Computed values

## bixbyite In2O3, oxygen-site carbon, charge +3, spin 1/2, about C1 symmetry, nucleus: In with 5 O at 2.04 to 2.33 Å, 3.8 Å from the atom with the most spin
PBEsol on HSE06 geometries results
remark: this charge is never the stable one; the isotropic part lacks core polarization
A_iso(¹¹⁵In): 265 MHz
axial component of the ¹¹⁵In hyperfine tensor, (A∥ − a_iso)/2: 3.78 MHz

## zinc blende InP [F-43m, cubic], antisite indium on the phosphorus sublattice, charge 0, spin 1, about C3v symmetry, nucleus: In with 3 P at 2.56 to 2.57 Å and 1 In at 2.65 Å, 2.65 Å from the atom with the most spin
HSE results
remark: the isotropic part lacks core polarization
A_iso(¹¹⁵In): -122 MHz
axial component of the ¹¹⁵In hyperfine tensor, (A∥ − a_iso)/2: -1.57 MHz